DFT (r2SCAN) run on In₆AsSb₅ in Cm, no. 8 finished: average distance from In to its 4 nearest neighbors = 2.809 angstrom
PET-MAD-S 1.6 (machine-learned potential) run on half-Heusler MgCuBi in F-43m, (110) surface, 4.5 Å film finished: E_surf = 0.7 J/m²